First-principles data

We ran r2SCAN+rVV10 on lithium at the gallium position in zinc-blende GaN (1 in every 16 substituted) and found that its net spin magnetic moment per cell is 1.99 μ_B and its maximum atom-resolved spin moment is 0.286 μ_B.